First-principles data

a NaI(100)/TiO2(100) [P4_2/mnm] junction was studied in r²SCAN+rVV10, where its work of separation equals 0.447 J/m², its shortest distance across equals 2.33 Å and its interface dipole equals -0.486 eV.